Cl atom adsorbed on the Ir(111) surface was studied in rev-vdW-DF2, where its shortest Cl-Ir distance (adsorbate Cl, surface Ir) equals 2.49 Å.